DFT results

AMSET without the carriers' screening of phonons (r2SCAN's bands fitted to HSE06's, with spin-orbit coupling) gives Ca$_{6}$CBi$_{2}$ [Fm$\bar{3}$m] (temperature: 900, bands: hse06, carriers: electrons, doping: 19) a S (AMSET, n$_{e}$ = 10¹⁹ cm⁻³, T = 900 K) of -375 μV/K, a maximum n-type power factor at 900 K (AMSET) of 36.0 μW/(cm K²), a (S²σ)_max along the best-performing axis (n-type, T = 900 K, AMSET) of 36.0 μW/(cm K²), a thermoelectric power factor (PF) anisotropy ratio, best/worst axis, with electron doping optimised for the best axis (AMSET, T = 900 K) of 1.0 and a zT_max (n-type, 900 K, assumed κ$_{lat}$) of 0.85.
AMSET without the carriers' screening of phonons (r2SCAN's bands fitted to HSE06's, with spin-orbit coupling) predicts that RbBaYWO$_{6}$ [F$\bar{4}$3m] (temperature: 900, bands: hse06, carriers: electrons, doping: 19) has a S (AMSET, n$_{e}$ = 10¹⁹ cm⁻³, T = 900 K) of -534 μV/K, a maximum n-type power factor at 900 K (AMSET) of 9.8 μW/(cm K²), a (S²σ)_max along the best-performing axis (n-type, T = 900 K, AMSET) of 9.8 μW/(cm K²), a thermoelectric power factor (PF) anisotropy ratio, best/worst axis, with electron doping optimised for the best axis (AMSET, T = 900 K) of 1.0 and a zT_max (n-type, 900 K, assumed κ$_{lat}$) of 0.64.
AMSET without the carriers' screening of phonons (r2SCAN's bands fitted to HSE06's, without spin-orbit coupling) predicts that KBaBiUO$_{7}$ [Imma] (temperature: 900, bands: hse06, carriers: electrons, doping: 19) has a S (AMSET, n$_{e}$ = 10¹⁹ cm⁻³, T = 900 K) of -595 μV/K, a maximum n-type power factor at 900 K (AMSET) of 5.4 μW/(cm K²), a (S²σ)_max along the best-performing axis (n-type, T = 900 K, AMSET) of 16.1 μW/(cm K²), a thermoelectric power factor (PF) anisotropy ratio, best/worst axis, with electron doping optimised for the best axis (AMSET, T = 900 K) of 164.8 and a zT_max (n-type, 900 K, assumed κ$_{lat}$) of 0.40.
AMSET without the carriers' screening of phonons (r2SCAN's bands fitted to HSE06's, with spin-orbit coupling) gives TlBiS$_{4}$ [Ibca] (temperature: 900, bands: hse06, carriers: electrons, doping: 19) a S (AMSET, n$_{e}$ = 10¹⁹ cm⁻³, T = 900 K) of -344 μV/K, a maximum n-type power factor at 900 K (AMSET) of 6.6 μW/(cm K²), a (S²σ)_max along the best-performing axis (n-type, T = 900 K, AMSET) of 7.7 μW/(cm K²), a thermoelectric power factor (PF) anisotropy ratio, best/worst axis, with electron doping optimised for the best axis (AMSET, T = 900 K) of 1.4 and a zT_max (n-type, 900 K, assumed κ$_{lat}$) of 0.51.